Relaxed structures from a DFT study of Ge on Al's site at the threading edge (a-type) dislocation in AlN (P63mc)

They can include metastable forms and reference structures, such as a clean host or a free molecule. Learned potentials proposed many of the starting structures, and made any amorphous part.

The defect in the perfect supercell (Al335GeN336, net moment 1 μB), relaxed in r2SCAN:
672
Lattice="17.088 -18.8346 0 20.1949 18.8346 0 0 0 9.9566" pbc="T T T"
Ge 17.088 -17.047 0.004
N 21.749 -14.35 1.883
N 15.539 -14.348 1.883
N 18.636 -14.348 1.883
N 10.872 -11.659 1.884
N 13.977 -11.656 1.884
N 17.088 -11.656 1.884
N 20.198 -11.656 1.884
N 23.303 -11.659 1.884
N 9.32 -8.969 1.883
N 12.426 -8.967 1.884
N 15.534 -8.967 1.884
N 18.642 -8.967 1.884
N 21.75 -8.967 1.884
N 24.856 -8.968 1.883
N 7.767 -6.279 1.883
N 10.873 -6.278 1.883
N 13.981 -6.277 1.883
N 17.088 -6.277 1.883
N 20.195 -6.277 1.883
N 23.302 -6.277 1.883
N 26.409 -6.278 1.883
N 29.515 -6.279 1.883
N 6.215 -3.589 1.883
N 9.321 -3.588 1.883
N 12.428 -3.587 1.883
N 15.535 -3.587 1.883
N 18.641 -3.587 1.883
N 21.748 -3.587 1.883
N 24.855 -3.587 1.883
N 27.961 -3.588 1.883
N 31.067 -3.589 1.883
N 1.557 -0.893 1.882
N 4.664 -0.899 1.883
N 7.769 -0.897 1.883
N 10.875 -0.897 1.883
N 13.982 -0.897 1.883
N 17.088 -0.897 1.883
N 20.194 -0.897 1.883
N 23.301 -0.897 1.883
N 26.407 -0.897 1.883
N 29.513 -0.898 1.883
N 32.619 -0.899 1.883
N 35.725 -0.893 1.882
N 3.106 1.788 1.882
N 6.219 1.795 1.883
N 9.324 1.794 1.883
N 12.429 1.794 1.883
N 15.535 1.794 1.883
N 18.641 1.794 1.883
N 21.747 1.794 1.883
N 24.853 1.794 1.883
N 27.959 1.794 1.883
N 31.064 1.795 1.883
N 34.176 1.788 1.882
N 7.769 4.485 1.883
N 10.875 4.484 1.883
N 13.982 4.484 1.883
N 17.088 4.484 1.883
N 20.194 4.484 1.883
N 23.301 4.484 1.883
N 26.407 4.484 1.883
N 29.514 4.485 1.883
N 32.622 4.484 1.883
N 9.322 7.175 1.883
N 12.428 7.174 1.883
N 15.535 7.174 1.883
N 18.641 7.174 1.883
N 21.748 7.174 1.883
N 24.854 7.174 1.883
N 27.961 7.175 1.883
N 10.874 9.865 1.883
N 13.981 9.864 1.883
N 17.088 9.864 1.883
N 20.194 9.864 1.883
N 23.301 9.864 1.883
N 26.408 9.864 1.883
N 15.533 12.553 1.883
N 18.641 12.554 1.883
N 21.748 12.555 1.883
N 24.856 12.554 1.883
N 17.086 15.242 1.883
N 20.195 15.247 1.882
N 23.303 15.242 1.883
N 17.088 -17.038 2.144
Al 13.983 -15.248 2.469
Al 17.088 -15.22 2.529
Al 20.193 -15.248 2.469
Al 12.426 -12.556 2.473
Al 15.532 -12.55 2.471
Al 18.643 -12.55 2.471
Al 21.75 -12.556 2.473
Al 10.873 -9.865 2.473
Al 13.979 -9.863 2.473
Al 17.088 -9.862 2.474
Al 20.196 -9.862 2.473
Al 23.303 -9.865 2.473
Al 26.409 -9.866 2.473
Al 9.321 -7.175 2.473
Al 12.427 -7.174 2.473
Al 15.534 -7.173 2.473
Al 18.642 -7.173 2.473
Al 21.749 -7.173 2.473
Al 24.855 -7.175 2.473
Al 27.961 -7.176 2.473
Al 4.662 -4.488 2.473
Al 7.768 -4.486 2.473
Al 10.874 -4.484 2.473
Al 13.981 -4.484 2.473
Al 17.088 -4.484 2.473
Al 20.195 -4.484 2.473
Al 23.301 -4.484 2.473
Al 26.408 -4.485 2.473
Al 29.514 -4.486 2.473
Al 3.111 -1.798 2.47
Al 6.217 -1.796 2.473
Al 9.322 -1.794 2.473
Al 12.428 -1.794 2.473
Al 15.535 -1.794 2.473
Al 18.641 -1.793 2.473
Al 21.748 -1.794 2.473
Al 24.854 -1.794 2.473
Al 27.96 -1.794 2.473
Al 31.066 -1.796 2.473
Al 34.171 -1.799 2.47
Al 1.575 0.885 2.527
Al 4.667 0.895 2.47
Al 7.771 0.896 2.473
Al 10.876 0.897 2.473
Al 13.982 0.897 2.473
Al 17.088 0.897 2.473
Al 20.194 0.897 2.473
Al 23.3 0.897 2.473
Al 26.406 0.897 2.473
Al 29.511 0.896 2.473
Al 32.615 0.895 2.47
Al 35.707 0.885 2.527
Al 6.215 3.588 2.473
Al 9.322 3.588 2.473
Al 12.429 3.587 2.473
Al 15.535 3.587 2.473
Al 18.641 3.587 2.473
Al 21.748 3.587 2.473
Al 24.854 3.587 2.473
Al 27.96 3.588 2.473
Al 31.067 3.588 2.473
Al 7.769 6.279 2.473
Al 10.875 6.278 2.473
Al 13.981 6.278 2.473
Al 17.088 6.277 2.473
Al 20.194 6.277 2.473
Al 23.301 6.278 2.473
Al 26.408 6.278 2.473
Al 29.514 6.278 2.473
Al 12.427 8.968 2.473
Al 15.534 8.968 2.473
Al 18.641 8.968 2.473
Al 21.748 8.968 2.473
Al 24.855 8.968 2.473
Al 27.962 8.968 2.473
Al 13.98 11.658 2.473
Al 17.087 11.658 2.472
Al 20.194 11.658 2.472
Al 23.302 11.658 2.472
Al 26.409 11.658 2.473
Al 15.532 14.347 2.473
Al 18.641 14.348 2.472
Al 21.748 14.348 2.472
Al 20.195 17.043 2.468
N 13.978 -15.245 4.367
N 17.088 -15.213 4.419
N 20.198 -15.245 4.367
N 12.426 -12.555 4.373
N 21.75 -12.554 4.373
N 15.53 -12.547 4.37
N 18.645 -12.547 4.37
N 10.873 -9.865 4.373
N 13.979 -9.861 4.373
N 17.088 -9.863 4.373
N 20.197 -9.861 4.373
N 23.303 -9.864 4.373
N 26.409 -9.866 4.372
N 9.321 -7.175 4.372
N 12.427 -7.173 4.373
N 15.534 -7.173 4.373
N 18.642 -7.173 4.373
N 21.749 -7.173 4.373
N 24.855 -7.175 4.372
N 27.961 -7.176 4.372
N 4.663 -4.489 4.372
N 7.769 -4.486 4.372
N 10.875 -4.484 4.372
N 13.981 -4.484 4.372
N 17.088 -4.484 4.373
N 20.195 -4.484 4.373
N 23.301 -4.484 4.372
N 26.407 -4.485 4.372
N 29.514 -4.486 4.372
N 3.113 -1.802 4.369
N 6.217 -1.796 4.373
N 9.322 -1.794 4.372
N 12.429 -1.794 4.372
N 15.535 -1.794 4.372
N 18.641 -1.793 4.372
N 21.748 -1.794 4.372
N 24.854 -1.794 4.372
N 27.96 -1.795 4.372
N 31.066 -1.796 4.373
N 34.169 -1.802 4.369
N 1.582 0.88 4.417
N 4.671 0.895 4.369
N 7.772 0.896 4.372
N 10.877 0.897 4.372
N 13.982 0.897 4.372
N 17.088 0.897 4.372
N 20.194 0.897 4.372
N 23.3 0.897 4.372
N 26.406 0.896 4.372
N 29.51 0.896 4.372
N 32.612 0.895 4.369
N 35.7 0.88 4.418
N 6.216 3.588 4.373
N 9.322 3.588 4.372
N 12.429 3.587 4.372
N 15.535 3.587 4.372
N 18.641 3.587 4.372
N 21.748 3.587 4.372
N 24.854 3.587 4.372
N 27.96 3.587 4.372
N 31.066 3.588 4.373
N 7.768 6.279 4.373
N 10.875 6.278 4.372
N 13.981 6.278 4.372
N 17.088 6.277 4.372
N 20.194 6.277 4.372
N 23.301 6.278 4.372
N 26.408 6.278 4.372
N 29.514 6.278 4.373
N 12.427 8.968 4.372
N 15.534 8.968 4.372
N 18.641 8.968 4.372
N 21.748 8.968 4.372
N 24.855 8.968 4.372
N 27.962 8.968 4.372
N 13.979 11.657 4.372
N 17.087 11.657 4.372
N 20.194 11.657 4.372
N 23.302 11.658 4.372
N 26.41 11.658 4.372
N 15.531 14.346 4.372
N 18.64 14.347 4.372
N 21.749 14.347 4.372
N 20.195 17.037 4.366
Al 17.088 -17.041 4.925
Al 15.521 -14.336 4.969
Al 18.654 -14.336 4.969
Al 21.752 -14.348 4.961
Al 10.872 -11.658 4.962
Al 13.978 -11.654 4.962
Al 17.088 -11.657 4.962
Al 20.198 -11.654 4.962
Al 23.304 -11.658 4.962
Al 9.32 -8.969 4.962
Al 12.426 -8.966 4.962
Al 15.534 -8.967 4.962
Al 18.642 -8.966 4.962
Al 21.75 -8.966 4.962
Al 24.856 -8.968 4.962
Al 7.767 -6.279 4.962
Al 10.874 -6.277 4.962
Al 13.981 -6.277 4.962
Al 17.088 -6.277 4.962
Al 20.195 -6.277 4.962
Al 23.302 -6.277 4.962
Al 26.408 -6.278 4.962
Al 29.515 -6.279 4.962
Al 6.215 -3.589 4.962
Al 9.321 -3.588 4.962
Al 12.428 -3.587 4.962
Al 15.535 -3.587 4.962
Al 18.641 -3.587 4.962
Al 21.748 -3.587 4.962
Al 24.855 -3.587 4.962
Al 27.961 -3.588 4.962
Al 31.067 -3.589 4.962
Al 1.559 -0.916 4.967
Al 4.662 -0.898 4.961
Al 7.769 -0.897 4.962
Al 10.875 -0.897 4.962
Al 13.982 -0.897 4.962
Al 17.088 -0.897 4.962
Al 20.194 -0.897 4.962
Al 23.301 -0.897 4.962
Al 26.407 -0.897 4.962
Al 29.513 -0.898 4.962
Al 32.62 -0.899 4.961
Al 35.723 -0.916 4.967
Al 3.126 1.798 4.967
Al 6.22 1.794 4.962
Al 9.324 1.794 4.962
Al 12.429 1.794 4.962
Al 15.535 1.794 4.962
Al 18.641 1.794 4.962
Al 21.747 1.794 4.962
Al 24.853 1.794 4.962
Al 27.958 1.794 4.962
Al 31.062 1.793 4.962
Al 34.156 1.798 4.967
Al 7.77 4.485 4.962
Al 10.875 4.484 4.962
Al 13.982 4.484 4.962
Al 17.088 4.484 4.962
Al 20.194 4.484 4.962
Al 23.301 4.484 4.962
Al 26.407 4.484 4.962
Al 29.513 4.485 4.962
Al 32.619 4.486 4.961
Al 9.322 7.175 4.962
Al 12.428 7.174 4.962
Al 15.534 7.174 4.962
Al 18.641 7.174 4.962
Al 21.748 7.174 4.962
Al 24.854 7.174 4.962
Al 27.961 7.175 4.962
Al 10.874 9.865 4.962
Al 13.98 9.864 4.962
Al 17.087 9.864 4.962
Al 20.195 9.864 4.962
Al 23.301 9.864 4.962
Al 26.408 9.864 4.962
Al 15.533 12.553 4.962
Al 18.641 12.554 4.962
Al 21.748 12.554 4.962
Al 24.856 12.553 4.962
Al 17.084 15.241 4.961
Al 20.194 15.243 4.96
Al 23.305 15.241 4.961
N 17.088 -17.042 6.845
N 15.518 -14.341 6.859
N 18.658 -14.341 6.859
N 21.754 -14.347 6.862
N 10.871 -11.658 6.862
N 13.978 -11.655 6.862
N 17.088 -11.658 6.863
N 20.198 -11.655 6.862
N 23.304 -11.657 6.862
N 9.319 -8.969 6.862
N 12.426 -8.967 6.862
N 15.534 -8.967 6.862
N 18.642 -8.967 6.862
N 21.75 -8.966 6.862
N 24.856 -8.968 6.862
N 7.767 -6.279 6.862
N 10.873 -6.277 6.862
N 13.981 -6.277 6.862
N 17.088 -6.277 6.862
N 20.195 -6.277 6.862
N 23.302 -6.277 6.862
N 26.409 -6.278 6.862
N 29.515 -6.279 6.861
N 6.215 -3.589 6.861
N 9.321 -3.588 6.861
N 12.428 -3.587 6.862
N 15.535 -3.587 6.862
N 18.641 -3.587 6.862
N 21.748 -3.587 6.862
N 24.855 -3.587 6.862
N 27.961 -3.588 6.861
N 31.067 -3.589 6.861
N 1.553 -0.918 6.857
N 4.662 -0.898 6.862
N 7.769 -0.897 6.861
N 10.875 -0.897 6.862
N 13.982 -0.897 6.862
N 17.088 -0.897 6.862
N 20.194 -0.897 6.862
N 23.301 -0.897 6.862
N 26.407 -0.897 6.862
N 29.513 -0.898 6.861
N 32.621 -0.898 6.862
N 35.729 -0.918 6.857
N 3.125 1.804 6.857
N 6.22 1.794 6.861
N 9.324 1.794 6.861
N 12.429 1.794 6.861
N 15.535 1.794 6.862
N 18.641 1.794 6.862
N 21.747 1.794 6.862
N 24.853 1.794 6.861
N 27.958 1.794 6.861
N 31.063 1.794 6.862
N 34.157 1.804 6.857
N 7.771 4.485 6.862
N 10.876 4.484 6.862
N 13.982 4.484 6.862
N 17.088 4.484 6.862
N 20.194 4.484 6.862
N 23.301 4.484 6.862
N 26.406 4.484 6.862
N 29.512 4.485 6.862
N 32.616 4.487 6.862
N 9.322 7.175 6.862
N 12.428 7.174 6.862
N 15.535 7.174 6.861
N 18.641 7.174 6.861
N 21.748 7.174 6.861
N 24.854 7.174 6.862
N 27.961 7.175 6.862
N 10.874 9.865 6.862
N 13.981 9.864 6.861
N 17.087 9.864 6.861
N 20.194 9.864 6.861
N 23.301 9.864 6.861
N 26.408 9.864 6.861
N 15.533 12.553 6.861
N 18.64 12.553 6.861
N 21.749 12.553 6.861
N 24.856 12.553 6.861
N 17.085 15.242 6.861
N 20.194 15.24 6.861
N 23.304 15.242 6.861
Al 17.088 -15.235 7.399
Al 1.567 0.889 7.396
Al 35.716 0.889 7.396
Al 18.64 14.346 7.45
Al 21.749 14.346 7.45
Al 13.974 -15.244 7.452
Al 20.202 -15.244 7.452
Al 12.425 -12.554 7.451
Al 15.532 -12.551 7.454
Al 18.644 -12.551 7.454
Al 21.751 -12.554 7.451
Al 10.873 -9.864 7.451
Al 13.979 -9.862 7.451
Al 17.088 -9.863 7.451
Al 20.196 -9.862 7.451
Al 23.303 -9.864 7.451
Al 26.409 -9.866 7.451
Al 9.321 -7.175 7.451
Al 12.427 -7.173 7.451
Al 15.534 -7.173 7.451
Al 18.642 -7.173 7.451
Al 21.749 -7.173 7.451
Al 24.855 -7.175 7.451
Al 27.961 -7.176 7.451
Al 4.663 -4.488 7.451
Al 7.768 -4.485 7.451
Al 10.874 -4.484 7.451
Al 13.981 -4.484 7.451
Al 17.088 -4.484 7.451
Al 20.195 -4.483 7.451
Al 23.301 -4.484 7.451
Al 26.408 -4.485 7.451
Al 29.514 -4.486 7.451
Al 3.11 -1.799 7.453
Al 6.216 -1.795 7.45
Al 9.322 -1.794 7.451
Al 12.429 -1.794 7.451
Al 15.535 -1.794 7.451
Al 18.641 -1.793 7.451
Al 21.748 -1.793 7.451
Al 24.854 -1.794 7.451
Al 27.96 -1.795 7.451
Al 31.066 -1.795 7.45
Al 34.172 -1.799 7.453
Al 4.667 0.896 7.453
Al 7.772 0.896 7.451
Al 10.877 0.897 7.451
Al 13.982 0.897 7.451
Al 17.088 0.897 7.451
Al 20.194 0.897 7.451
Al 23.3 0.897 7.451
Al 26.406 0.896 7.451
Al 29.511 0.896 7.451
Al 32.616 0.896 7.453
Al 6.218 3.588 7.45
Al 9.323 3.588 7.451
Al 12.429 3.587 7.451
Al 15.535 3.587 7.451
Al 18.641 3.587 7.451
Al 21.747 3.587 7.451
Al 24.854 3.587 7.451
Al 27.959 3.587 7.451
Al 31.065 3.588 7.45
Al 7.769 6.279 7.451
Al 10.875 6.278 7.451
Al 13.981 6.278 7.451
Al 17.088 6.277 7.451
Al 20.194 6.277 7.451
Al 23.301 6.277 7.451
Al 26.407 6.278 7.451
Al 29.514 6.279 7.451
Al 12.427 8.968 7.451
Al 15.534 8.967 7.451
Al 18.641 8.967 7.451
Al 21.748 8.967 7.451
Al 24.855 8.968 7.451
Al 27.962 8.968 7.451
Al 13.98 11.657 7.451
Al 17.087 11.657 7.451
Al 20.194 11.657 7.45
Al 23.302 11.657 7.451
Al 26.409 11.658 7.451
Al 15.532 14.346 7.451
Al 20.195 17.033 7.451
N 17.088 -15.173 9.291
N 6.219 -1.797 9.35
N 31.064 -1.797 9.35
N 1.628 0.855 9.283
N 35.655 0.856 9.284
N 13.979 -15.247 9.354
N 20.197 -15.246 9.354
N 12.425 -12.555 9.351
N 21.75 -12.554 9.351
N 15.528 -12.543 9.354
N 18.647 -12.543 9.354
N 10.873 -9.865 9.351
N 13.979 -9.86 9.351
N 17.088 -9.861 9.351
N 20.197 -9.86 9.351
N 23.303 -9.864 9.351
N 26.409 -9.866 9.351
N 9.321 -7.175 9.351
N 12.427 -7.173 9.351
N 15.534 -7.173 9.351
N 18.642 -7.173 9.351
N 21.749 -7.173 9.351
N 24.855 -7.175 9.351
N 27.961 -7.176 9.351
N 4.664 -4.49 9.35
N 7.769 -4.486 9.351
N 10.875 -4.484 9.351
N 13.981 -4.483 9.351
N 17.088 -4.483 9.351
N 20.195 -4.483 9.351
N 23.301 -4.484 9.351
N 26.407 -4.485 9.351
N 29.513 -4.486 9.351
N 3.117 -1.808 9.353
N 9.323 -1.794 9.351
N 12.429 -1.794 9.351
N 15.535 -1.793 9.351
N 18.641 -1.793 9.351
N 21.748 -1.793 9.351
N 24.854 -1.794 9.351
N 27.959 -1.795 9.351
N 34.165 -1.808 9.353
N 4.678 0.895 9.353
N 7.775 0.896 9.35
N 10.877 0.897 9.351
N 13.982 0.897 9.351
N 17.088 0.897 9.351
N 20.194 0.897 9.351
N 23.3 0.897 9.351
N 26.405 0.896 9.351
N 29.508 0.896 9.35
N 32.604 0.895 9.353
N 6.217 3.588 9.351
N 9.323 3.588 9.351
N 12.429 3.587 9.351
N 15.535 3.587 9.351
N 18.641 3.587 9.351
N 21.747 3.587 9.351
N 24.854 3.587 9.351
N 27.96 3.588 9.351
N 31.065 3.588 9.351
N 7.769 6.279 9.351
N 10.875 6.278 9.351
N 13.981 6.278 9.351
N 17.088 6.277 9.351
N 20.194 6.277 9.351
N 23.301 6.277 9.351
N 26.407 6.278 9.351
N 29.514 6.279 9.351
N 12.427 8.968 9.351
N 15.534 8.967 9.351
N 18.641 8.967 9.351
N 21.748 8.967 9.351
N 24.855 8.968 9.351
N 27.962 8.968 9.351
N 13.979 11.657 9.351
N 17.087 11.657 9.351
N 20.194 11.657 9.35
N 23.302 11.657 9.351
N 26.41 11.657 9.351
N 15.53 14.344 9.35
N 18.64 14.347 9.35
N 21.749 14.347 9.35
N 20.195 17.039 9.353
Al 15.524 -14.333 9.939
Al 18.651 -14.333 9.939
Al 21.753 -14.348 9.94
Al 10.872 -11.658 9.94
Al 13.975 -11.651 9.941
Al 17.088 -11.653 9.941
Al 20.201 -11.651 9.941
Al 23.304 -11.658 9.94
Al 9.32 -8.969 9.94
Al 12.425 -8.966 9.94
Al 15.534 -8.966 9.94
Al 18.642 -8.966 9.94
Al 21.75 -8.965 9.94
Al 24.856 -8.968 9.94
Al 7.768 -6.279 9.94
Al 10.874 -6.277 9.94
Al 13.981 -6.277 9.94
Al 17.088 -6.277 9.94
Al 20.195 -6.277 9.94
Al 23.302 -6.277 9.94
Al 26.408 -6.278 9.94
Al 29.514 -6.28 9.94
Al 6.216 -3.59 9.94
Al 9.322 -3.588 9.94
Al 12.428 -3.587 9.94
Al 15.535 -3.587 9.94
Al 18.641 -3.587 9.94
Al 21.748 -3.587 9.94
Al 24.854 -3.587 9.94
Al 27.96 -3.588 9.94
Al 31.066 -3.59 9.94
Al 1.565 -0.915 9.937
Al 4.666 -0.9 9.939
Al 7.77 -0.898 9.94
Al 10.876 -0.897 9.94
Al 13.982 -0.897 9.94
Al 17.088 -0.897 9.94
Al 20.194 -0.897 9.94
Al 23.301 -0.897 9.94
Al 26.406 -0.897 9.94
Al 29.512 -0.898 9.94
Al 32.616 -0.901 9.94
Al 35.718 -0.915 9.937
Al 3.129 1.793 9.937
Al 6.225 1.795 9.941
Al 9.326 1.794 9.94
Al 12.43 1.794 9.94
Al 15.535 1.794 9.94
Al 18.641 1.794 9.94
Al 21.747 1.794 9.94
Al 24.853 1.794 9.94
Al 27.957 1.794 9.94
Al 31.057 1.794 9.941
Al 34.153 1.793 9.938
Al 7.77 4.486 9.94
Al 10.876 4.485 9.94
Al 13.982 4.484 9.94
Al 17.088 4.484 9.94
Al 20.194 4.484 9.94
Al 23.301 4.484 9.94
Al 26.407 4.484 9.94
Al 29.512 4.485 9.94
Al 32.618 4.487 9.94
Al 9.322 7.175 9.94
Al 12.428 7.174 9.94
Al 15.534 7.174 9.94
Al 18.641 7.174 9.94
Al 21.748 7.174 9.94
Al 24.854 7.174 9.94
Al 27.961 7.175 9.94
Al 10.874 9.865 9.94
Al 13.98 9.864 9.94
Al 17.087 9.864 9.94
Al 20.194 9.864 9.94
Al 23.301 9.864 9.94
Al 26.409 9.864 9.94
Al 15.532 12.552 9.94
Al 18.641 12.553 9.94
Al 21.748 12.553 9.94
Al 24.857 12.552 9.94
Al 17.083 15.237 9.94
Al 20.195 15.242 9.939
Al 23.306 15.237 9.94
